Computed values

Within LAK on r2SCAN geometries, an O atom (bonded to 1 In, 1 Ga and 2 Zn; 2.54 Å from the defect) at an O vacancy holding two H (charge +2; as one H on metal and a hydroxyl; the missing O was bonded to 2 Ga and 1 Zn; nearest metals Ga at 1.8 Å, Zn at 2.0 Å, Ga at 2.7 Å, Zn at 3.1 Å and Zn at 3.6 Å) in low-density a-InGaZnO4 (ρ = 5.24 g/cm³) (remark: such values missed their lab check; a learned potential made the glass) is found to have a nuclear quadrupole coupling constant C_Q of ¹⁷O of 1.03 MHz.